Simulation summary

Cu3Cr4Se8 (Imm2) was studied in DFT-r2SCAN, where its mean interband contribution to Im ε between 800 and 2500 nm equals 7.8, its average 700–1350 nm optical absorption per particle volume for a small spherical nanoparticle in water equals 4.08 μm² per μm³ and its average 400–700 nm optical absorption per particle volume for a small spherical nanoparticle in water equals 12.7 μm² per μm³. orthorhombic MgGa$_2$SnN$_4$ (Pmn2$_1$) was studied in the Bethe-Salpeter equation for an X-ray absorption spectrum (on r²SCAN's bands) (remark: at one of N's 3 sites), where its N K-edge XANES first-peak cross section (BSE) equals 1.50 Mb. Within a photodiode's simulation (drift-diffusion from r²SCAN and HSE06, with an input set by hand), trigonal AlGeO$_3$ (P$\bar{3}$1m) (wavelength: 213, thickness: 1200, diameter: 40, bias: 3, gap: HSE06, bands: semilocal, electron mobility: 60) (remark: with an input set by hand) is found to have a photodiode 3 dB bandwidth of 11.83 GHz, a quantum efficiency η at λ = 213 nm of 100 %, a bandwidth-efficiency product (BEP) of 11.82 GHz and a photocurrent density at saturation of 1332.5 A/cm². Within DFT-HSE06, trigonal Mg$_3$SeS$_2$ (P$\bar{3}$m1) is found to have a theoretical band-gap energy of 2.96 eV. monoclinic Mn$_4$FeGe (C2/m) (wavelength: 633, thickness: 10) was studied in DFT-r2SCAN, where its CIE 1976 colour parameter b* equals 4, its chroma equals 4, its α$_{sol}$ (flat surface) equals 43 %, its visible light transmission (VLT) at 10 nm film thickness equals 22 %, its hyperbolic window width ΔE equals 0.00 eV and its reflectance contrast between polarisations at 633 nm equals 5 points. The (101) surface of LiSbO3 (Pnna) was studied in DFT-r2SCAN, where its E$_{surf}$ equals 1.36 J/m2. orthorhombic LiB$_6$C (Amm2) was studied in DFT-r2SCAN, where its electronic dielectric permittivity ε$_{el}$ (r2SCAN meta-GGA) equals 7.10. Ru4Al3B2 (P4/mmm) was studied in DFT-r2SCAN, where its incompressibility equals 241 GPa. The (110) surface of BaCuO2 (P4/mmm) was studied in DFT-r2SCAN, where its E$_{surf}$ equals 0.83 J/m2. Within DFT-r2SCAN, a (11$\bar{2}$3) slab of rhombohedral In$_6$Ti$_2$O$_{13}$ (R$\bar{3}$) is found to have an E$_{vac}$ − E$_{VBM}$ of 6.45 eV. Within DFT-r2SCAN, monoclinic Zr$_8$O$_3$N$_2$ (C2/m) is found to have a density of 6.94 g cm⁻³, a cohesive energy E$_c$ of 6.75 eV atom⁻¹ and a total density of states (TDOS) at E$_F$ of 0.50 per eV per atom. orthorhombic Ba$_2$UN$_3$ (Cmme) (gap: own, wavelength: 193, period: 100, width: 30, height: 150) was studied in r²SCAN, with independent particles, where its thin-film refractive index (n) at λ = 193 nm equals 2.06 and its k (film, λ = 193 nm) equals 1.31. LaCuTe2 (P3m1) was studied in DFT-HSE06, where its κ$_{ph}$ at 300 K along the most thermally conductive direction, from the BTE at the HSE06 level equals 2.41 W/(m K). rhombohedral Zr$_2$Mo$_2$C$_3$ (R$\bar{3}$m) was studied in DFT-r2SCAN, where its atomic volume equals 12.7 A^3/atom. MgCd2ZnTe4 (I-4) was studied in DFT-HSE06, where its theoretical min. direct gap equals 2.14 eV. Within r²SCANh, tetragonal Sc$_2$MoO$_6$ (P4$_2$/mnm) is found to have a high-frequency relative permittivity of 5.20, a frequency of the lowest Γ-point optical mode of 35 cm^-1 and a wavenumber of the highest vibrational mode at the Brillouin zone center with TO–LO splitting of 852 cm^-1. Within r²SCANh, of the electrons alone, at long wavelengths, calcium ferrite-type SrIn$_2$O$_4$ is found to have an optical birefringence of 0.047 and a RI of 1.996. Within DFT-r2SCAN, a (0001) slab of Nb$_2$BS MAX phase is found to have an E$_{surf}$ of 1.37 J/m2. orthorhombic CaNiIn$_4$ (Cmcm) was studied in DFT-r2SCAN, where its G-modulus equals 33 GPa and its Young's modulus equals 84 GPa. monoclinic Ti(CO$_3$)$_2$ (P2$_1$/c) was studied in Boltzmann equation in r²SCAN, where its mean fractional phonon linewidth at T = 300 K from r²SCAN Boltzmann transport calculations equals 8.50 %. Within DFT-HSE06, ScAlO3 (P63cm) is found to have a theoretical band-gap energy of 6.34 eV. Within DFT-r2SCAN, tetragonal MnFe$_2$Co$_3$ (P4/mmm) is found to have a net magnetic moment μ of 2.33 Bohr magnetons per atom. triclinic FeVMoO$_7$ (P$\bar{1}$) was studied in r²SCAN+U, where its Λ$_{50}$ (r2SCAN+U phonon BTE, 300 K) equals 1.8 nm, its four-phonon scattering fraction for heat-carrying modes at 300 K from the Boltzmann transport equation with r2SCAN+U equals 36.1 % and its increase in κ$_L$ for isotopically pure versus natural material at 300 K in r2SCAN+U equals 0.2 %. Within DFT-r2SCAN, Pr4IrAl (F-43m) is found to have an atomic volume of 28.9 A^3/atom.